DFT results

formula, symmetry, system, method, remark, result
Pt2NbS2Te4, "P3m1, no. 156", "(0001) plane strained biaxially by +2%, remaining dimensions unchanged", PBE+D3(BJ), -, density of states within about 0.2 eV of the Fermi energy 0.607 states/eV per atom; ΔE vs. the undeformed cell 8.956 meV/atom; direction-averaged in-plane stress σ_ip (positive for tension) 3.070 GPa
TaNbO4, Cmmm, at 9 GPa, GGA-PBEsol, -, density of states within about 0.2 eV of the Fermi energy 0.440 states/eV per atom
MoHfCN, R3m, on the lattice of TiHfCN, GGA-PBEsol, -, density of states within about 0.2 eV of the Fermi energy 0.360 states/eV per atom; mean Fermi speed 5.474 10⁵ m/s
Ga4Na, "I4/mmm, no. 139", "ε_[001] = +1%, uniaxial", AM05, -, "density of states within about 0.2 eV of the Fermi energy 0.200 states/eV per atom; ΔE vs. the undeformed cell 0.852 meV/atom; uniaxial stress (+ tensile, − compressive) 1.085 GPa"
VTiBa2O6, "P4/mmm, no. 123", "+3% [001] uniaxial strain, lateral dimensions fixed", GGA-PBEsol, -, "density of states within about 0.2 eV of the Fermi energy 0.229 states/eV per atom; DOS spin polarization near E_F 50.85 %; highest spin magnetic moment among all atomic sites 0.701 μ_B; ΔE vs. the undeformed cell 8.669 meV/atom; uniaxial stress (+ tensile, − compressive) 7.656 GPa"
VTaNbC3, P3m1, -, MS2, -, density of states within about 0.2 eV of the Fermi energy 0.382 states/eV per atom
AlBNP, "Cm, no. 8", "+1% [001] uniaxial strain, lateral dimensions fixed", GGA-PBEsol, -, "density of states within about 0.2 eV of the Fermi energy 0.130 states/eV per atom; ΔE vs. the undeformed cell 0.943 meV/atom; uniaxial stress (+ tensile, − compressive) 2.710 GPa"
Co3Fe, Pm-3m, -, LDA, not the ground state, density of states within about 0.2 eV of the Fermi energy 1.977 states/eV per atom; mean Fermi speed 2.365 10⁵ m/s; DOS spin polarization near E_F 26.54 %; arithmetic mean of the Voigt and Reuss shear moduli 157.1 GPa; VRH Young's modulus 368.3 GPa; stiffness matrix element C11 317.4 GPa
Ga2AsSb, "Pmm2, no. 25", -, WC, doubtful, density of states within about 0.2 eV of the Fermi energy 0.357 states/eV per atom; mean Fermi speed 10.41 10⁵ m/s
ScTaV2Re2, Imm2, at 12 GPa, rSCAN, -, density of states within about 0.2 eV of the Fermi energy 0.388 states/eV per atom
Ti2PbCaS6, "P4/mmm, no. 123", with the lattice vectors of SrPbTi2S6, PW91, -, density of states within about 0.2 eV of the Fermi energy 0.302 states/eV per atom
Pd2Ge, P63/mmc, -, GGA-PBEsol, -, density of states within about 0.2 eV of the Fermi energy 0.509 states/eV per atom